First-principles data

1. H2* → 2 H* on H-precovered Ru(0001) (13.8 H/nm²), surface cell area 1.02 nm²: rev-vdW-DF2 H-H distance in the transition state (breaking bond) 1.08 Å, magnitude of the transition state's imaginary frequency (rigid slab) 555 cm-1, net Bader charge on the adsorbate in the transition state -0.08 e
2. H2 dissociation (H2* → 2 H*) on Mo(110) with 2.3 preadsorbed C6H6 per nm², surface cell area 1.75 nm²: rev-vdW-DF2 H-H distance in the transition state (breaking bond) 1.08 Å, magnitude of the transition state's imaginary frequency (rigid slab) 798 cm-1, net Bader charge on the adsorbate in the transition state -0.37 e